Re-doped Cu Σ5 (210)[001] symmetric tilt grain boundary (fcc), Γ = 1/0.86 atoms/nm² by RPBE (remark: the same calculation in r2SCAN missed its lab check) → segregation energy at the most stable site, relative to a substitutional site in bulk Cu (negative = favorable segregation) 0.00 eV